First-principles data

DFT (r2SCAN) gives a substitutional Br impurity in diamond cubic silicon (Fd-3m) (charge +2, 1 unpaired electron) (remark: rough, as an atom is too loosely held to be harmonic) a Br–Si stretching force constant for the nearest Si atom of 0.3 eV/Å² and a radial force constant kr between Br and each of the 2nd to 4th closest neighbouring Si atoms of -0.6 eV/Å².